DFT results

Calculations on a neutral Se vacancy in CsAsSe3 [P21] (Se-rich) with r2SCAN+rVV10 yield an E$_{f}$ of 0.83 eV.
With r²SCAN, we obtain for a neutral N vacancy in Al3SiCN3 [P3m1] (N-rich) an E$_{f}$ of 6.26 eV.
Calculations on a neutral O monovacancy in KO$_{2}$Pr [No. 166] (in the oxygen-rich limit) with r²SCAN yield an E$_{f}$ of 6.78 eV.
Calculations on a neutral O vacancy in ZnRuO4 [P2/c] (O-rich) with r²SCAN yield an E$_{f}$ of 1.49 eV.